- CoPdPt2 (R-3m, #166): r²SCAN colour parameter L* 86, CIELAB red-green coordinate a* 2, CIELAB b* 2, chroma C* 3
- Rh2Sn3S3 (R-3): r²SCAN electron effective mass in the ab plane 1.4 mₑ, me*[001] 1.2 mₑ
- Ba2RuCuGa6 (R-3m, #166): r²SCAN unscreened intraband plasma energy 2.68 eV, lowest principal unscreened plasma frequency 2.44 eV, lowest-energy plasmon 12.00 eV, solar-weighted absorptance of an optically thick sample 42 %, daylight transmission at 10 nm thickness 23 %, energy width ΔE of the hyperbolic window 0.00 eV
- U2Ni2Sn (P4/mbm, #127): r²SCAN DOS at EF with SOC 0.96 per eV per atom
- Ag5AsO6 (C2/m, #12): r²SCAN (ρλ)_max (worst transport axis) 50.2 ×10⁻¹⁶ Ω m²
- Hf4Fe2Al5 (P2/m, #10): r²SCAN shortest Fe–Fe bond length 2.52 Å, nearest-neighbour Hf–Fe distance 2.55 Å, nearest-neighbour Fe–Al distance 2.60 Å, shortest Al–Al bond length 2.71 Å
- CsRbPb2As2 (P3m1): HSE06 calculated Eg (direct) 0.87 eV, calculated band-gap energy (incl. SOC) 0.44 eV, calculated minimum direct band gap with spin-orbit coupling 0.51 eV
- SrAl2O(BO3)2 (R-3c, #167): r²SCAN mh (∥ ab) 16 mₑ, hole effective mass along c 7.4 mₑ
- TiTa5Mn4 (P4/mmm, #123): r²SCAN unscreened intraband plasma energy 4.06 eV, lowest principal unscreened plasma frequency 2.91 eV, lowest-energy plasmon 21.15 eV, solar-weighted absorptance of an optically thick sample 42 %, daylight transmission at 10 nm thickness 14 %, energy width ΔE of the hyperbolic window 0.00 eV
- K3InPu2S6 (C2/m, #12): r2SCAN+rVV10 electron mass parallel to the a-axis 9.7 mₑ, electron mass parallel to the b-axis 18 mₑ
- MgRhSn2 (Cmcm, #63): r²SCAN principal component of the electric field gradient at the magnesium site -2.13 ×10²¹ V/m², electric field gradient asymmetry η at the magnesium nucleus 0.92, abs(CQ) for Mg 10.2 MHz, highest Mg NQR frequency 2.74 MHz, principal component of the electric field gradient at the rhodium site -1.36 ×10²¹ V/m², electric field gradient asymmetry η at the rhodium nucleus 0.56
- SrMg4In4 (P4_2/nmc, #137): r²SCAN abs(CQ) for Mg 2.95 MHz, highest Mg NQR frequency 0.850 MHz, principal component of the electric field gradient at the indium site -11.0 ×10²¹ V/m², electric field gradient asymmetry η at the indium nucleus 0.77, abs(CQ) for In 205 MHz, highest In NQR frequency 32.5 MHz
- zircon-type YAsO4 (I41/amd): r²SCAN r2SCAN-calculated gap in the absence of spin-orbit effects 4.87 eV
- C20H16MnN6O10 (P-1, #2): r2SCAN+rVV10 nearest-neighbour Mn–O distance 2.12 Å
- RuOClF (Imm2, #44): r2SCAN+rVV10 heat of formation -1.3 eV per atom
- K4Ac3BiO8 (R-3m, #166): r2SCAN shifted to the HSE06 gap+SOC real part of the refractive index at 589 nm with the electric field perpendicular to c 2.09, refractive index along the c axis at 589 nm 1.95
- La4Ru2Pt (Cc): r²SCAN average Bader volume per La atom 23.5 Å3, average Bader volume per Ru atom 29.5 Å3, average Bader volume per Pt atom 31.5 Å3
- KSO3Cl (P-3m1): r²SCAN E(VB) − E(VB−1) 0.00 eV
- Zr3TiCo8 (R3m): r²SCAN electronic DOS at the Fermi energy 0.61 per eV per atom
- Ni(IO3)2·4H2O (P2_1/c, #14): r2SCAN+rVV10 shifted to the HSE06 gap b-axis refractive index at 589 nm 1.75, principal refractive index at 589 nm (21° from a) 1.79, n(589 nm) at 31° from c 1.84
- Ag4ZrSe4 (I-42m): r2SCAN+rVV10 calculated Eg (direct) 1.71 eV
- FeGaF5 (C2/m, #12): r2SCAN+U net spin moment 0.0 μB per atom
- Sr2NpMoO6 (P2_1/c, #14): r2SCAN+U valence-band effective DOS at 300 K 7.4e+19 cm⁻³, separation of the two highest valence bands in the VBM spin channel 0.05 eV, energy distance to the opposite-spin VBM 2.46 eV
- Y5BTe4 (I4, #79): r2SCAN+rVV10 imaginary part of the interband dielectric function at 3 eV 6.4, imaginary part of the interband dielectric function at 5 eV 7.9